When the (110) facet of tetragonal AgCuAl$_2$ (space group P4mm) (6.0 Å thin film) is calculated with PET-OMat-S (machine-learned potential), the surface formation energy is 1.0 J m-2.
We ran PBEsol on the (001) surface of HfTe2 (space group Fd-3m) (8.4 Å film) and found that its surface formation energy is 0.5 J m-2.
We ran PBE on the (001) surface of Mg3Ru2 (space group P4132) (5.2 Å film) (remark: doubtful: it includes the strain energy of another functional's geometry) and found that its surface formation energy is 1.6 J m-2.
When the (100) facet of orthorhombic TiNbO$_4$ (space group Imm2) (3.9 Å thin film) is calculated with LDA (remark: doubtful: it includes the strain energy of another functional's geometry), the surface formation energy is 0.6 J m-2.
When the (010) facet of pyrite-type PdSe$_2$ (9.4 Å thin film) is calculated with PET-OMat-S (machine-learned potential), the surface formation energy is 0.2 J m-2.
We ran PW91 on the (11-20) facet of rhombohedral LiSn$_2$As$_2$ (space group R-3m) (8.0 Å thin film) (remark: doubtful: it includes the strain energy of another functional's geometry) and found that its surface formation energy is 0.5 J m-2.
When the (010) facet of monoclinic Ga$_3$AlAs$_4$ (space group Cm) (4.1 Å thin film) is calculated with PBE+D3(BJ) (remark: doubtful: it includes the strain energy of another functional's geometry), the surface formation energy is 0.7 J m-2.
When the (010) facet of monoclinic Hf$_2$CN (space group C2/m) (6.5 Å thin film) is calculated with r2SCAN (remark: doubtful: it includes the strain energy of another functional's geometry), the surface formation energy is 3.4 J m-2.
We ran LDA on the (110) surface of B2 ScRh (space group Pm-3m) (11.3 Å film) (remark: doubtful: it includes the strain energy of another functional's geometry) and found that its surface formation energy is 1.9 J m-2.
When the (100) facet of tetragonal HfSi$_4$C$_5$ (space group I-4) (3.5 Å thin film) is calculated with r2SCAN, the surface formation energy is 2.8 J m-2.
When the (100) facet of orthorhombic Ni$_2$GeSi (space group Pmn2$_1$) (10.2 Å thin film) is calculated with PET-OMat-S (machine-learned potential), the surface formation energy is 1.5 J m-2.
We ran PBE on the (0001) facet of trigonal LiIn$_2$ (space group P-3m1) (21.7 Å thin film) and found that its surface formation energy is 0.6 J m-2.
When the (11-20) facet of CuPt-ordered InAlP$_2$ (space group R3m) (10.1 Å thin film) is calculated with PBEsol (remark: doubtful: it includes the strain energy of another functional's geometry), the surface formation energy is 0.8 J m-2.
When the (11-20) surface of AuAg3 (space group R-3m) (4.4 Å film) is calculated with PBE, the surface formation energy is 0.9 J m-2.
We ran PBE on the (001) facet of B20 MnSi (space group P2$_1$3) (4.5 Å thin film) and found that its surface formation energy is 2.0 J m-2.
When the (001) facet of orthorhombic PdGe (12.7 Å thin film) is calculated with PET-OMat-S (machine-learned potential), the surface formation energy is 1.0 J m-2.
We ran PBEsol on the (110) facet of tetragonal YNbPd (space group I4mm) (9.1 Å thin film) and found that its surface formation energy is 1.4 J m-2.
When a (100)-oriented surface of CsScF4 (cesium scandium fluoride) (space group No. 119) (t_film = 8.1 Å) is calculated with optB88-vdW (remark: doubtful: it includes the strain energy of another functional's geometry), the surface formation energy is 0.1 J m-2.
We ran PBE on the (111) facet of damiaoite (PtIn$_2$) (7.3 Å thin film) (remark: doubtful: it includes the strain energy of another functional's geometry) and found that its surface formation energy is 0.7 J m-2.
We ran SCAN on the (10-10) facet of hexagonal WCu$_5$ (space group P6$_3$22) (11.6 Å thin film) (remark: doubtful: it includes the strain energy of another functional's geometry) and found that its surface formation energy is 2.3 J m-2.
We ran r2SCAN on the (001) surface of Pd4S (space group P-421c) (8.3 Å film) and found that its surface formation energy is 1.4 J m-2.
When the (110) facet of tetragonal Ta$_2$Nb$_3$CN$_4$ (space group I4/mmm) (4.4 Å thin film) is calculated with PBEsol, the surface formation energy is 1.4 J m-2.
When the (100) facet of monoclinic Cu$_3$Al$_4$ (space group C2/m) (4.4 Å thin film) is calculated with PET-MAD-S 1.6 (machine-learned potential), the surface formation energy is 1.1 J m-2.
When the (100) facet of orthorhombic Cu$_2$GeTe$_3$ (space group Imm2) (4.3 Å thin film) is calculated with PBEsol, the surface formation energy is 0.4 J m-2.
When the (010) facet of orthorhombic CdAs (space group Pbca) (7.8 Å thin film) is calculated with PET-OMAD-S (machine-learned potential), the surface formation energy is 0.5 J m-2.
We ran r2SCAN on the (010) facet of orthorhombic PbSnS$_2$ (space group Amm2) (10.3 Å thin film) and found that its surface formation energy is 0.4 J m-2.
We ran PBEsol on the (11-20) surface of Zn2SSe (space group P3m1) (5.8 Å film) and found that its surface formation energy is 0.4 J m-2.
When the (10-11) surface of Cu4Al (space group R-3m) (6.8 Å film) is calculated with EAM (force field), the surface formation energy is 1.4 J m-2.
When the (11-20) surface of SrZn2Sb2 (space group P-3m1) (4.5 Å film) is calculated with SevenNet-0 (machine-learned potential), the surface formation energy is 0.3 J m-2.
We ran PBEsol on the (010) facet of monoclinic HfZrO$_4$ (space group P2$_1$/m) (5.4 Å thin film) and found that its surface formation energy is 1.7 J m-2.
When the (110) facet of cubic Li$_2$RhGa (space group F-43m) (6.3 Å thin film) is calculated with PBEsol, the surface formation energy is 1.1 J m-2.
We ran WC on the (010) facet of triclinic Cu$_2$Al$_5$ (space group P-1) (5.7 Å thin film) (remark: doubtful: it includes the strain energy of another functional's geometry) and found that its surface formation energy is 1.1 J m-2.